First-principles data

Within rev-vdW-DF2, the ZrW2MoN2(110) surface [P4mm] (6.4 Å film) is found to have a near-Fermi-level density of states (DOS, window half-width ≈ 0.2 eV) of 0.697 states/eV per atom.

BaMg2AgZn [I4mm] was studied in HSE06 hybrid DFT, where its near-Fermi-level density of states (DOS, window half-width ≈ 0.2 eV) equals 0.609 states/eV per atom.